Calculated properties

1. H at the coincidence boundary between Mo (110) and 3C-SiC (111) terminated by Si, preferred site, area per solute 0.84 nm², surface cell ratio 6:5, relative rotation 19.5°, residual SiC strain 2.3% / 0.2%: r²SCAN (remark: an idealized interface, with no sites tried inside the SiC) shortest H-Mo distance from the solute 1.96 angstrom, QTAIM charge of the H solute -0.49 e, Voronoi volume V_V of solute H 10.4 Å3
2. Si dangling bond (backed by two Si and one O) with added OH near the interface of HfO2/SiO2 on Si(001), 0.6 Å inside the Si from interface 1, where its top (001) surface meets SiO2: r²SCAN (remark: one site in one model; this method missed its lab check) O-H bond distance, charge state 0 0.961 angstrom, harmonic ν(O-H) at charge state 0 3806 1/cm, anharmonic O-H stretch LVM frequency, charge state 0 3624 1/cm, harmonic ω(O-D) at charge state 0 2771 1/cm, anharmonic O-D stretch wavenumber at charge state 0 2674 1/cm